Simulation summary

Al/Ir-terminated IrAl(110) with adsorbed AlH(CH₃)F | rev-vdW-DF2 (remark: a bond is so stretched that an adsorbate may be little more than its pieces) | closest Al(ads)–Ir(surf) contact: 2.48 Å | nearest-neighbor distance from adsorbate Al to surface Al: 2.75 Å | closest F(ads)–Al(surf) contact: 1.91 Å | closest H(ads)–Ir(surf) contact: 1.64 Å | intramolecular Al–C bond length of the adsorbed species: 1.95 Å | intramolecular C–H bond length of the adsorbed species: 1.10 Å